Simulation summary

[rev-vdW-DF2//r2SCAN+rVV10] bare W(110), reaction C8H17S* + H2O → OctSH + OH* at a full inhibitor layer of 1-octanethiol (bound by OctSH → C8H17S* + ½ H2; 6.1 per nm²), 1.48 nm² cell (remark: r2SCAN+rVV10 missed its lab check on layers' densities and losses; a higher saddle may lie on the way): apparent activation energy relative to the separated reactants = 1.17 eV
[transition-state theory on optB88-vdW//r2SCAN+rVV10] clean (100) surface of TiN, reaction MoO2Cl2 → MoO2Cl* + Cl* at a full inhibitor layer of isopropanol (bound by iPrOH → C3H7O* + ½ H2; 5.0 per nm²), supercell area 1.78 nm², p_gas = 10 Pa (remark: not checked against measurements; from a constrained structure, not a true saddle; its electronic state is in doubt; the adsorbed precursor is ionized, so this holds only at about one per cell; the top may be a constrained point on the way into the layer; with estimated vibrations): log10(k/s⁻¹) from the adsorbed state at 400 °C = 3.8
[transition-state theory on rev-vdW-DF2//r2SCAN+rVV10] Ru (0001), bare, reaction Ru(tmm)(CO)3 → Ru(tmm)(CO)2* + CO* (Ru(tmm)(CO)3 = tricarbonyl(trimethylenemethane)ruthenium) at a full inhibitor layer of benzenethiol (bound by PhSH → C6H5S* + ½ H2; 1.9 per nm²), supercell area 1.57 nm², p_gas = 10 Pa (remark: not checked against measurements; from a constrained structure, not a true saddle; the inhibitors move aside, over an unknown barrier; the top may be a constrained point on the way into the layer; with estimated vibrations): activation energy of the reaction from the adsorbed state, from the local Arrhenius slope at 250 °C = 0.74 eV, log10(k/s⁻¹) from the adsorbed state at 250 °C = 5.7, log10 kr (reverse reaction, kr in s⁻¹) at 250 °C = 5.5, log10 of the gross forward rate per site in s⁻¹ at 250 °C, not corrected for the reverse reaction = -3.8
[transition-state theory on optB88-vdW//r2SCAN+rVV10] Cu (111), bare, reaction [C8H20NSi]* + HfCl4 → Cl* + [C8H20NSi]HfCl3* at a full inhibitor layer of butyl(dimethylamino)dimethylsilane (bound by SiMe2(nBu)(NMe2) → SiC8H20N* + ½ H2; 1.3 per nm²), supercell area 1.48 nm², p_gas = 10 Pa (remark: not checked against measurements; with estimated vibrations): log10(k/s⁻¹) from the adsorbed state at 250 °C = 1.6
[r2SCAN+rVV10] Mo (110), bare, MoCl5 adsorbed on a full inhibitor layer of (dimethylamino)dimethyl(3,3,3-trifluoropropyl)silane (bound by SiMe2(C2H4CF3)(NMe2) → SiC7H15NF3* + ½ H2; 2.0 per nm²), less one molecule per cell,, cell footprint 1.54 nm² (remark: not checked against measurements): ΔE_ads for the molecularly adsorbed state (negative = stable) = -6.88 eV
[ωB97M-V//r2SCAN+rVV10] amorphous Si3N4 with surface densities of 4.3 NH2 and 4.3 NH per nm², reaction [C9H21NO3Si]H* + Hf(NMe2)4 → [C9H21NO3Si]Hf(NMe2)3* + HNMe2 (Hf(NMe2)4 = tetrakis(dimethylamido)hafnium) at a full inhibitor layer of (3-aminopropyl)triethoxysilane (bound by APTES → SiC9H22NO3* + H*; 1.7 per nm²), cell footprint 1.16 nm² (remark: not checked against measurements; its edge-sharing tetrahedra may be unusually reactive; one patch of a glass that a learned potential made; the reference layer relaxed to a lower form; the slab has a lower form): reaction energy from the separated reactants to the adsorbed products = -0.96 eV
[transition-state theory on ωB97M-V//r2SCAN+rVV10] amorphous InGaZnO4 with 6.9×10¹⁴ OH/cm², reaction MoOCl4 → MoOCl3* + Cl*, supercell area 1.16 nm², p_gas = 10 Pa (remark: r2SCAN+rVV10 missed its lab check on sticking probabilities; a higher saddle may lie on the way; includes a rearrangement of the surface; one patch of a glass that a learned potential made; other bonds change too; the adsorbed molecule has a nearly broken bond; the product can fall back, so it assumes a further step that takes 1 s; the product may have a lower form; the slab has a lower form): log10 of the site-normalised net rate (s⁻¹) at 150 °C, parallel reactions not considered = -3.9, log10 of the site-normalised net rate (s⁻¹) at 250 °C, parallel reactions not considered = -3.3, log10 of the site-normalised net rate (s⁻¹) at 350 °C, parallel reactions not considered = -2.8, log10 of the site-normalised net rate (s⁻¹) at 450 °C, parallel reactions not considered = -2.4
[transition-state theory on ωB97M-V//r2SCAN+rVV10] amorphous HfO2 with 6.7×10¹⁴ OH/cm², reaction O-H* + B2H6 → O-B2H5* + H2, supercell area 1.19 nm², p_gas = 10 Pa (remark: r2SCAN+rVV10 missed its lab check on sticking probabilities; a lower path may exist; one patch of a glass that a learned potential made; other bonds change too): activation energy of the reaction from the adsorbed state, from the local Arrhenius slope at 250 °C = 0.97 eV, log10(k/s⁻¹) from the adsorbed state at 250 °C = 1.5, log10 kr (reverse reaction, kr in s⁻¹) at 250 °C = 1.2, log10 of the reactive sticking coefficient at 250 °C = -8.7
[transition-state theory on r2SCAN+rVV10] amorphous SiO2 with 4.1×10¹⁴ OH/cm², reaction O-[C4H12NSi]* + Mo(NMe2)4 → O-Mo(NMe2)3* + [C4H12NSi]NMe2 (Mo(NMe2)4 = tetrakis(dimethylamido)molybdenum) at a full inhibitor layer of bis(dimethylamino)dimethylsilane (bound by SiMe2(NMe2)2 + H* → SiC4H12N* + C2H7N; 2.1 per nm²), less one molecule per cell,, supercell area 1.45 nm², p_gas = 10 Pa (remark: not checked against measurements; an unconfirmed saddle; one patch of a glass that a learned potential made; the reference layer relaxed to a lower form; the slab has a lower form; with estimated vibrations): log10 of the site-normalised net rate (s⁻¹) at 150 °C, parallel reactions not considered = -20.5, log10 of the site-normalised net rate (s⁻¹) at 250 °C, parallel reactions not considered = -17.3, log10 of the site-normalised net rate (s⁻¹) at 350 °C, parallel reactions not considered = -15.1
[r2SCAN+rVV10] wurtzite-type CoO(0001) surface with a bridging OH coverage of 5.7 nm⁻² (model of the native oxide of Co), reaction Ru(tmm)(CO)3 → C7H5O3Ru* + H* (by C-H scission; Ru(tmm)(CO)3 = tricarbonyl(trimethylenemethane)ruthenium) at a full inhibitor layer of ethanol (bound by EtOH + OH* → C2H5O* + H2O; 5.7 per nm²), cell footprint 1.40 nm² (remark: not checked against measurements; an unconfirmed saddle; the inhibitors move aside, over an unknown barrier): apparent activation energy relative to the separated reactants = 2.44 eV, activation barrier from the adsorbed state = 2.82 eV, shift of the transition-state energy by the inhibitor, inhibited less uninhibited surface, each at its best site = 2.21 eV
[rev-vdW-DF2//r2SCAN+rVV10] clean distorted cubic-phase TaN(100), reaction MoO2(acac)2 → C10H13MoO6* + H* (by C-H scission, on the surface's metal atoms; MoO2(acac)2 = bis(acetylacetonato)dioxomolybdenum), cell footprint 1.54 nm² (remark: not checked against measurements; a structure isn't fully relaxed; its electronic state is in doubt; other bonds change too; the ideal slab's distortion is peculiar to this cell): reaction energy from the separated reactants to the adsorbed products = -6.94 eV
[r2SCAN+rVV10] hydroxylated monoclinic ZrO2(-111), with 4.5 bridging OH per nm², carrying the product of Ru(dmbd)(CO)3 → Ru(dmbd)(CO)2* + CO, reaction Ru(dmbd)(CO)2* + H2 → RuH(CO)2(dmbd·H)*, cell footprint 1.33 nm²: interatomic distance across the newly formed H–C bond in the relaxed product = 1.12 Å, interatomic distance across the newly formed Ru–H bond in the relaxed product = 1.65 Å
[HSE06-D3(BJ)//r2SCAN+rVV10] Si(100)-2×1:Cl, with a single Cl on every dimer atom, reaction Cl* + Si3H8 → SiH3* + SiH2(SiH3)Cl, cell footprint 1.18 nm² (remark: not checked against measurements; other bonds change too): reaction energy from the separated reactants to the adsorbed products = -0.66 eV, ΔE, separated reactants → separated products = -0.29 eV, E_des of the gaseous product = 0.38 eV
[HSE06-D3(BJ)//r2SCAN+rVV10] amorphous WO3 surface bearing 4.1 OH groups per square nanometer, a model of the native oxide on W metal, HfCl4 adsorbed on a full inhibitor layer of butylphosphonic acid (bound by BuPO3H2 + OH* → PC4H10O3* + H2O; 1.4 per nm²), cell footprint 1.46 nm² (remark: not checked against measurements; one patch of a glass that a learned potential made; the adsorbed precursor has a lower state, perhaps behind a barrier): ΔE_ads for the molecularly adsorbed state (negative = stable) = -1.28 eV
[r2SCAN+rVV10] amorphous Al2O3 with 7.2×10¹⁴ OH/cm², Mo(CO)6 adsorbed on a full inhibitor layer of butyltrihydroxysilane (bound by Si(nBu)(OH)3 + OH* → SiC4H11O3* + H2O; 3.6 per nm²), cell footprint 1.11 nm² (remark: one patch of a glass that a learned potential made; the reference layer relaxed to a lower form; the slab has a lower form): minimum O(molecule)–H(inhibitor) distance = 2.55 Å, z(Mo, precursor) − z(top heavy atom, undisturbed layer) = 1.1 Å, total Bader charge of the adsorbed molecule = -0.02 e
[transition-state theory on r2SCAN+rVV10] bare CoSi2(111), ending in a Si-Co-Si trilayer, MoCl5 adsorbed on a full inhibitor layer of aniline (bound by aniline → C6H6N* + H*; 3.6 per nm²), less one molecule per cell,, 1.10 nm² cell, gas at 10 Pa (remark: not checked against measurements; with estimated vibrations): log10 of the equilibrium fractional coverage by the intact molecule at 400 °C, ignoring reactions = 0.0
[transition-state theory on rev-vdW-DF2//r2SCAN+rVV10] GaN(0001) slab in which three of every four top gallium atoms carry OH and the fourth carries H2O, tetrakis(dimethylamido)hafnium adsorbed, supercell area 1.05 nm², p_gas = 10 Pa (remark: not checked against measurements; a lower, reacted state exists; the polar slab has an unscreened field; the slab has a lower form): log10 of the equilibrium fractional coverage by the intact molecule at 250 °C, ignoring reactions = -11.9